Computed values

A hafnium substitutional in C (space group Fd-3m) (M_tot = 1 μ_B at q = +1, M_tot = 0 μ_B at q = 0) was studied in r2SCAN + one-dimensional multiphonon theory with HSE06 coupling (remark: the carrier changes its orbital on the way; from an extrapolated curve; such values missed their lab check badly, and real capture can be far faster), where its direct multiphonon capture cross-section at 300 K (hole capture at charge 0) equals 1.1e-14 cm². Within ωB97X-D3(BJ), gaseous PbH4⁺ (doublet, in loosely held pieces, cation of: lead tetrahydride) is found to have a shortest Pb-H distance of 1.779 Å. Within r2SCAN on r2SCAN+rVV10 geometries, a Cl atom (bonded to Si of the surface) of reacted GaCl3 (split into Cl2Ga (on Ni and Si) and Cl (on Si)) on bare Pnma-NiSi(010) (shortest cell edge along b) (adsorbate coverage of 0.89 per nm²) (remark: the thin slab distorts; the surface is metastable, as it has a lower form; other products may be lower) is found to have a Bader charge of Cl (ground state) of -0.75 e, a Bader charge of Cl (with the core hole, counting its charge) of -0.07 e and an adsorbate's gain of Bader electrons with the core hole (which overstates the charge transfer) of 0.41. Within PBE0-D3(BJ), the gas-phase reaction BiH2Me → BiH + CH4 (remark: not checked against measurements; spin-orbit coupling is treated only roughly) is found to have a reaction enthalpy at 298 K of -23.9 kJ/mol and a reaction entropy at 298 K and 1 bar of 107 J/(mol K).